Computed values

Compound  Symmetry  Method  Result
Fr$_{2}$NaAlH$_{6}$  Fm$\bar{3}$m  HSE  calculated energy band gap 2.87 eV
MgTiCoNi  F$\bar{4}$3m  r²SCAN  net spin moment 0.00 μB per atom